DFT results

Yb2RbTlS2Se2 (R3m), 1 + 1 superlattice by MACE-MPA-0 (machine-learned potential) => volume 28 Å³ per atom
Nb2AsP (Pmm2, no. 25), 1 + 1 superlattice by DFT-PBEsol => volume 16 Å³ per atom